DFT results

* rock salt silver chloride in #225, +1.5% uniaxial strain along [110]: GFN1-xTB (tight binding) (remark: doubtful) hole effective mass mh* harmonically averaged over directions 0.932 m0